At the r²SCAN level, L11 CuPt in R-3m, #166 shows a (1/ρ)(dρ/dT) at 300 K of 0.36 % per K, a volume resistivity at 77 K of 0.57 μΩ·cm, a 8 nm wire resistivity at 300 K along the best of three axes of 8.0 μΩ·cm, a current-weighted MFP at 300 K of 28 nm, a Drude lifetime τ_D at T = 300 K of 28 fs and a Wiedemann–Franz electronic thermal conductivity at 300 K of 220 W m⁻¹ K⁻¹.
According to r²SCAN, Pd3Se4 in Fd-3m has a (1/ρ)(dρ/dT) at 300 K of 0.35 % per K, a volume resistivity at 77 K of 10 μΩ·cm, a 8 nm wire resistivity at 300 K along the best of three axes of 78 μΩ·cm, a current-weighted MFP at 300 K of 4.8 nm, a Drude lifetime τ_D at T = 300 K of 11 fs and a Wiedemann–Franz electronic thermal conductivity at 300 K of 13 W m⁻¹ K⁻¹.
At the PBEsol + SOC level, AlPtZr in P-62m, #189 shows a (1/ρ)(dρ/dT) at 300 K of 0.35 % per K, a volume resistivity at 77 K of 18 μΩ·cm, a 8 nm wire resistivity at 300 K along the best of three axes of 52 μΩ·cm, a current-weighted MFP at 300 K of 2.4 nm, a Drude lifetime τ_D at T = 300 K of 6.5 fs and a Wiedemann–Franz electronic thermal conductivity at 300 K of 7.9 W m⁻¹ K⁻¹.
According to r²SCAN, Sb2Sc3Te in P6_3/mmc, #194 has a (1/ρ)(dρ/dT) at 300 K of 0.37 % per K, a volume resistivity at 77 K of 3.9 μΩ·cm, a 8 nm wire resistivity at 300 K along the best of three axes of 39 μΩ·cm, a current-weighted MFP at 300 K of 11 nm, a Drude lifetime τ_D at T = 300 K of 23 fs and a Wiedemann–Franz electronic thermal conductivity at 300 K of 26 W m⁻¹ K⁻¹.
At the r²SCAN level, Al5Ba5Pb in P-6m2, #187 shows a (1/ρ)(dρ/dT) at 300 K of 0.35 % per K, a volume resistivity at 77 K of 16 μΩ·cm, a 8 nm wire resistivity at 300 K along the best of three axes of 110 μΩ·cm, a current-weighted MFP at 300 K of 7.3 nm, a Drude lifetime τ_D at T = 300 K of 12 fs and a Wiedemann–Franz electronic thermal conductivity at 300 K of 9.0 W m⁻¹ K⁻¹.
According to r²SCAN, hexagonal ZrP in P63/mmc has a (1/ρ)(dρ/dT) at 300 K of 0.39 % per K, a volume resistivity at 77 K of 3.5 μΩ·cm, a 8 nm wire resistivity at 300 K along the best of three axes of 47 μΩ·cm, a current-weighted MFP at 300 K of 9.1 nm, a Drude lifetime τ_D at T = 300 K of 16 fs and a Wiedemann–Franz electronic thermal conductivity at 300 K of 25 W m⁻¹ K⁻¹.
According to r²SCAN, Al2Ge2La in P-3m1, #164 has a (1/ρ)(dρ/dT) at 300 K of 0.36 % per K, a volume resistivity at 77 K of 4.1 μΩ·cm, a 8 nm wire resistivity at 300 K along the best of three axes of 29 μΩ·cm, a current-weighted MFP at 300 K of 7.7 nm, a Drude lifetime τ_D at T = 300 K of 10 fs and a Wiedemann–Franz electronic thermal conductivity at 300 K of 30 W m⁻¹ K⁻¹.
At the r²SCAN level, bcc Mo shows a (1/ρ)(dρ/dT) at 300 K of 0.38 % per K, a volume resistivity at 77 K of 0.59 μΩ·cm, a 8 nm wire resistivity at 300 K along the best of three axes of 14 μΩ·cm, a current-weighted MFP at 300 K of 13 nm, a Drude lifetime τ_D at T = 300 K of 12 fs and a Wiedemann–Franz electronic thermal conductivity at 300 K of 130 W m⁻¹ K⁻¹.